Calculated properties

[DFT (r2SCAN)] a-InGaZnO4 obtained at a quenching rate of 270 K ps⁻¹, O atom (bonded to 1 In, 1 Ga and 2 Zn; 3.67 Å from the defect) at an O vacancy (charge 0; the missing O was bonded to 1 In and 2 Zn; nearest metals Zn at 1.7 Å, Zn at 1.7 Å, In at 2.5 Å, Ga at 3.6 Å and Zn at 3.6 Å) (remark: such values missed their lab check; a learned potential made the glass): quadrupole coupling C_Q of ¹⁷O = 1.49 MHz, field-gradient asymmetry η = 0.89
[r2SCAN-D4//ωB97X-D3(BJ)] gaseous Sn(NMe2)3, name: tris(dimethylamido)tin (remark: not checked against measurements): vertical ionization energy = 6.35 eV, adiabatic ionization energy = 6.52 eV, vertical electron affinity = 1.29 eV, adiabatic electron affinity = 2.06 eV, anion vertical detachment energy = 2.26 eV
[ωB97M-V//ωB97X-D3(BJ)] SbFBr⁻ + F dissociation channel of isolated SbF2Br⁻ (remark: not checked against measurements; a ground state's spin is unsure): dissociation energy at 0 K = 4.56 eV
[DFT (r2SCAN)] C (Fd-3m), (111) surface, 18.5 Å slab, relaxed in the 1×1 cell, cut between atomic planes 1.54 Å apart, for the C atom 0.36 Å below the outermost atom: outward displacement from the bulk site = 0.09 Å, lateral displacement from the bulk site = 0.00 Å, Bader charge = 0.03 e, shortest C-C distance = 1.496 Å, atomic magnetic moment = 0.05 μB
[scalar-relativistic r2SCAN] an isolated pair of neutral Ge and Zr atoms, lowest electronic state found, the interaction energy over the bare nuclei's repulsion (remark: not checked against measurements; r2SCAN's free Zr atom has a configuration that isn't the lowest in CCSD(T)): screening function (1 Å apart) = 0.00808, screening function (1.1 Å apart) = 0.00580, screening function (1.2 Å apart) = 0.00414, screening function (1.3 Å apart) = 0.00291, screening function (1.4 Å apart) = 0.00200, screening function (1.5 Å apart) = 0.00135
[RPBE//r2SCAN+rVV10] a-HfO2 surface, F surface density 6.7 nm⁻², ligand transfer F* + Al(C2H5)3 → C2H5* + AlF(C2H5)2, which hands C2H5 to a top Hf atom (originally bonded to 5 F and 1 O), periodic surface cell, 1.19 nm² in area (remark: not checked against measurements; one patch of a glass that a learned potential made; the surface is metastable, as it has a lower form): adsorption energy before reaction (negative if bound) = 0.12 eV, reaction energy (from the separated reactants to the separated products) = 0.27 eV, reaction energy (from the separated reactants to the adsorbed products, before desorption) = -0.24 eV, desorption energy of the gaseous product = 0.51 eV
[PBE0-D3(BJ)] gaseous AlMe(NH2)2: dipole moment = 0.46 D, HOMO energy = -6.83 eV, calculated HOMO-LUMO gap = 6.35 eV, zero-point energy = 227.6 kJ/mol, standard entropy at 298 K = 339 J/(mol K), harmonic wavenumber of the strongest infrared band = 366 cm-1
[B3LYP-D4/C-PCM] first transition state in the aqueous cleavage of the Sn-N bond of Sn(OH)3-NHSn(OH)3 (a cluster model of the oxidised surface of a nitride of Sn) by F⁻, 3 further explicit waters, etchant at 1 mol/L, a path on which the metal first binds the new group; at this point: Sn-F forms: Sn-N distance (bond to the leaving group) = 2.195 Å, magnitude of the imaginary frequency = 96 cm-1, Sn-F distance (forming bond) = 2.823 Å, angle between the forming bond and the bond to the leaving group = 92 degrees
[r2SCAN molecular dynamics] Cl-substituted Si(100)-(2×1):OH,H (3.4 Cl/nm² replacing OH, originally one OH and one H per dimer with every OH on the same side of the row), recoil ejection of SiCl from the surface, 10.19 eV center-of-mass recoil of SiCl along the outward normal, with its Si atom 1.95 Å below the highest atom and 3 Si-Si bonds to the substrate, cell area 1.18 nm², T = 0 K, one trajectory: greatest force pulling the SiCl back = 4.95 eV/Å, rise of the SiCl at the greatest force = 1.18 Å, angle of its flight from the normal (as the SiCl comes clear) = 22 degrees, kinetic energy of its lateral motion (as the SiCl comes clear) = 0.13 eV, kinetic energy of its rotation and vibration (as the SiCl comes clear) = 0.22 eV, kinetic energy of the slab (as the SiCl comes clear) = 1.14 eV
[ωB97M-V//r2SCAN+rVV10] amorphous Si3N4 film surface with NH2 and NH site densities of 4.3 and 4.3 nm⁻², respectively, reaction Ru(dmbd)(CO)3 → RuC9H10O3(NH2)* (in which the surface's Si-N bond parts, with what it took from the surface in brackets; Ru(dmbd)(CO)3 = tricarbonyl(2,3-dimethylbutadiene)ruthenium) at a full inhibitor layer of butanal (bound by butanal → C4H8O*; 0.9 per nm²), 1.16 nm² of surface per supercell (remark: not checked against measurements; its edge-sharing tetrahedra may be unusually reactive; one patch of a glass that a learned potential made; the slab has a lower form): transition-state energy (relative to the separated reactants) = 0.82 eV, activation barrier (from the adsorbed state) = 1.68 eV, shift of the transition-state energy by the inhibitor (inhibited less uninhibited surface, each at its best site) = -0.25 eV, reaction energy (from the separated reactants to the adsorbed products) = 0.30 eV
[rev-vdW-DF2//r2SCAN+rVV10] C2F4 on the (101) face of low-cristobalite SiO2 bearing 4.9 single silanol groups per nm², intact molecule, surface coverage 0.61 nm^-2 (remark: the same calculation in r2SCAN+rVV10 missed its lab check; at best metastable, as a reacted form is lower in r2SCAN+rVV10): adsorption energy (negative if bound) = -0.25 eV
[hybrid DFT (HSE06)] O-site N dopant in amorphous InGaZnO (In/Ga/Zn = 10/1/1), fourfold oxygen site, In–O bonds of 2.11, 2.18, 2.20 and 2.44 Å before substitution, εF at the CBM, ½N2 and ½O2 as references (remark: a learned potential made the glass; not checked against measurements, and a related check on crystals missed; one site in one model): formation energy (charge +1) = 4.49 eV, formation energy (charge -1) = 4.26 eV